Calculated properties

Calculations on the ligand transfer F* + Al(C2H5)3 → C2H5* + AlF(C2H5)2, which hands C2H5 to a top Ga atom (originally bonded to 3 F and 2 O) on fluorinated β-Ga2O3(010), θ(F) = 11.6 nm⁻² (cell area 1.37 nm²) with r2SCAN+rVV10 (remark: this method missed its lab check on barriers; a more strongly bound state lies off this path; the saddle may be that of another motion; the surface is metastable, as it has a lower form) yield an overall barrier (largest rise from any state to a later one, desorption included) of 1.95 eV. With RPBE//r2SCAN+rVV10, we obtain for the ligand transfer F* + Ga(NMe2)3 → NMe2* + GaF(NMe2)2, which hands NMe2 to a top Al atom (originally bonded to 5 F) on α-AlF3(01-12) at the pentacoordinated surface site (cell area 1.92 nm²) (remark: r2SCAN+rVV10 missed its lab check on barriers; a higher saddle may lie on the way; a lower path may exist; other bonds change too; the saddle may be that of another motion) an overall barrier (largest rise from any state to a later one, desorption included) of 1.51 eV. With rev-vdW-DF2//r2SCAN+rVV10, we obtain for the etch step *Ru + *OH + HBr(g) → *Ru-Br + H2O(g) (HBr turning OH into H2O; once the site has reacted with 1 HBr) on bare RuO2(110) surface (cell area 1.18 nm²) (remark: not checked against measurements; a better way to the gas may need less; its electronic state is in doubt; no saddle was found; r2SCAN+rVV10's magnetism here may be an artefact) an overall barrier (largest rise from any state to a later one, desorption included) of 2.15 eV. With rev-vdW-DF2, we obtain for out-diffusion of N at the tetragonal WSi2(112) surface with Si termination (adsorbate density 4.8 N nm⁻² (4/cell), subsurface-to-surface path of the weakest-bound atom between its lowest-energy sites, initial depth up to 2.15 Å, remaining adsorbates on the surface) (remark: not checked against measurements; the saddle leads to a state with a displaced host atom) an overall barrier (without zero-point energy) of 0.17 eV, a zero-point correction to the barrier of -0.01 eV and a rate prefactor (300 °C) of 5.7e+12 s⁻¹. With rev-vdW-DF2//r2SCAN+rVV10, we obtain for the ligand transfer F* + Zn(CH3)2 → CH3* + ZnF(CH3), which hands CH3 to a top Al atom (originally bonded to 4 F and 2 O) on glassy AlOF (cell area 1.39 nm²) (remark: r2SCAN+rVV10 missed its lab check on barriers; a higher saddle may lie on the way; a lower path may exist; a more strongly bound state lies off this path; one site of one small amorphous model; the barrier may be largely the molecule's release from another site; the starting site has a lower form) an overall barrier (largest rise from any state to a later one, desorption included) of 1.56 eV. Calculations on the ligand transfer F* + SiHCl3 → Cl* + SiHFCl2, which hands Cl to a top Zn atom (originally bonded to 4 F and 1 O) on fluorinated (10-10) facet of wurtzite-phase ZnO carrying 11.9 F per square nanometre (cell area 1.34 nm²) with ωB97M-V//r2SCAN+rVV10 (remark: r2SCAN+rVV10 missed its lab check on barriers; a higher saddle may lie on the way; a more strongly bound state lies off this path; includes a rearrangement after desorption; the saddle covers only a later part of the step; the surface is metastable, as it has a lower form) yield an overall barrier (largest rise from any state to a later one, desorption included) of 0.43 eV. Calculations on outward diffusion of H at the Al-terminated NiAl(100) surface (1.5 H atoms/nm², from its most stable site up to 2.15 Å deep to that on the surface) with BEEF-vdW on rescaled rev-vdW-DF2 geometries (remark: not checked against measurements) yield an overall barrier (without zero-point energy) of 0.08 eV. With HSE06-D3(BJ)//r2SCAN+rVV10 with a CCSD(T) cluster correction, we obtain for the reaction O-Si(OEt)3* + OH → O-Si(OEt)2(OCHMe)* + H2O (hydrogen abstraction by a radical; following O-H* + Si(OEt)4 → O-Si(OEt)3* + EtOH; the grafted Si is bonded to one O of the surface) on α-cristobalite SiO2(101) with 4.9 single silanols per nm² (1.63 nm² cell) (remark: not checked against measurements; no saddle was found) an overall barrier (largest rise from any state to a later one, desorption included) of 0.62 eV. With BEEF-vdW on rescaled rev-vdW-DF2 geometries, we obtain for inward diffusion of N at the Al/Ir-terminated IrAl(110) surface (the most weakly bound atom of an adsorbed layer of 5.9 N atoms/nm² (3 per cell), with the others left on the surface, from its most stable site up to 2.15 Å deep to that 2.15 to 4.3 Å deep) (remark: not checked against measurements; the layer reconstructs the surface, and other reconstructions may be lower) an overall barrier (without zero-point energy) of 2.24 eV. Calculations on upward diffusion of subsurface oxygen at the Si/Ti-terminated (0001) facet of Ti5Si3 (adsorbate density 4.2 O nm⁻² (2/cell), subsurface-to-surface path of the weakest-bound atom between its lowest-energy sites, initial depth up to 2.15 Å, remaining adsorbates on the surface) with rev-vdW-DF2 (remark: not checked against measurements; the saddle leads to a state with another adatom moved) yield an overall barrier (without zero-point energy) of 2.70 eV, a zero-point correction to the barrier of -0.01 eV and a rate prefactor (300 °C) of 6.4e+12 s⁻¹. Calculations on oxygen ingress at the (100) face of copper (3 O adatoms per cell (5.1 per nm²), the least tightly bound one going from its lowest-energy adsorbed state to its lowest-energy absorbed state up to 2.15 Å deep, the rest staying on the surface) with rev-vdW-DF2 (remark: not checked against measurements) yield an overall barrier (without zero-point energy) of 1.59 eV, a zero-point correction to the barrier of -0.02 eV and a rate prefactor (300 °C) of 6.8e+12 s⁻¹. Calculations on the reaction O-Ta(NMe2)4* + H2O → O-Ta(NMe2)3(OH)* + HNMe2 (co-reactant's ligand exchange; following O-H* + Ta(NMe2)5 → O-Ta(NMe2)4* + HNMe2; the grafted Ta is bonded to one O and one OH of the surface) on amorphous Ta2O5 with 4.7 OH per nm² (1.27 nm² cell) with rev-vdW-DF2//r2SCAN+rVV10 (remark: r2SCAN+rVV10 missed its lab check on barriers; a barrierless path may exist; one patch of a glass that a learned potential made; the path ends above the lowest product, and the step's own rise may be far lower) yield an overall barrier (largest rise from any state to a later one, desorption included) of 0.81 eV.